First-principles data

When TiSnO4 [P21/c, monoclinic] is calculated with r²SCAN (remark: doubtful: it includes the strain energy of another functional's geometry), the energy relative to the composition-weighted average of SnO2 and TiO2 in their Pa-3 forms is 6.556 meV/atom.
We ran PBE on ZrTaSiGe [Pmmm] and found that its DOS within ~0.4 eV of EF is 0.502 states/eV per atom and its energy relative to the composition-weighted average of Zr2SiGe and Ta2SiGe in their Pmmm forms is 23.68 meV/atom.
When an atomically thin sheet of Al8Te2Se3S3 [Cm, monoclinic] (2 layers) is calculated with vdW-DF-C09 (remark: doubtful), the IP is 5.14 eV.
When the (0001) C40 NbGe2 surface (11.4 Å film) is calculated with r²SCAN, the E_vac − EF is 4.32 eV.
We ran r²SCAN on a neutral Ga interstitial in Ga5AlAsSb5 [Pmm2, orthorhombic] (24-atom cell, from the pure elements) (remark: doubtful: it includes the strain energy of another functional's geometry) and found that its defect formation energy is 1.96 eV.
We ran LDA on AgHgLi6 [P4/mmm, tetragonal] and found that its DOS within ~0.4 eV of EF is 0.418 states/eV per atom.
When N incorporated on the O sublattice (next to 2 Hf and 1 Sn) in HfSnO4 [Cmmm, orthorhombic] (under -0.8% of biaxial strain in the (010) plane ({110} on the underlying tetragonal axes), 6.25% N) is calculated with mBJ, the total spin magnetic moment of the cell is 1 μB and the highest spin moment of any atom is 0.587 μB.
When CdHgZnTe3 [P1] is calculated with Stillinger-Weber (force field), the isotropic shear modulus μ (Hill approximation) is 18.06 GPa, the Young's modulus E in the Hill approximation is 47.89 GPa, the maximum zone-centre vibrational frequency of the computational cell is 260.1 1/cm, the energy relative to the composition-weighted average of Cd2ZnTe3 and Hg2ZnTe3 in their Cc forms is -0.041 meV/atom, the Poisson's ratio (Voigt–Reuss–Hill average) is 0.326 and the longitudinal wave velocity of the polycrystalline aggregate is 3.253 km s⁻¹.
We ran EAM (force field) on NiAl3 [R-3m, rhombohedral] and found that its atomic volume is 14.2 Å³ per atom.
When a neutral Zn vacancy in ZnTe [F-43m] (32-atom cell) is calculated with PBEsol, the average nearest-neighbor outward relaxation at the defect site is -0.210 Å and the greatest distance moved by any host atom is 0.210 Å.
When the (100) surface of B2Te5 [I4/m] (11.5 Å film) is calculated with r²SCAN, the IP is 5.28 eV.
When the (010) ordered NbAs0.5P0.5 surface [Imm2, orthorhombic] (6.8 Å film) is calculated with PBE, the DOS within ~0.2 eV of EF is 0.643 states/eV per atom.
We ran SevenNet-0 (machine-learned potential) on FeCo4 [I4/mmm, tetragonal] and found that its elastic stiffness c44 is 123.7 GPa, its Poisson's ratio (Voigt–Reuss–Hill average) is 0.280, its longitudinal wave velocity of the polycrystalline aggregate is 5.573 km s⁻¹, its shear sound speed (polycrystalline) is 3.080 km s⁻¹ and its elastic-constant Debye temperature TD is 462.2 K.
When a neutral In antisite on the Sc site (site 2 of 3) in Sc5InN6 [P2/m, monoclinic] (24-atom cell, from the pure elements) is calculated with r²SCAN, the defect formation energy is 4.82 eV.
When Sr7Mg [P-6m2] is calculated with r²SCAN, the atomic volume is 51.4 Å³ per atom.
When the (001) HfTa2C3 surface [I4/mmm, tetragonal] (13.5 Å film) is calculated with r²SCAN+SOC, the E_surf is 1.75 J/m^2.